Calculated properties

Crystal	Symmetry	Case	Method	Remark	net spin magnetisation per cell [μ_B]	max. atomic spin moment m_s [μ_B]
Ru7CoGe4Si4	No. 1	two dopants in close proximity	DFT-PBE	-	2	0.824
Fe2SrP4O14	No. 2	neutral Fe-on-P antisite defect (site 2 of 2), cell size N_atoms = 42	DFT-PBE	not the ground state	23	3.837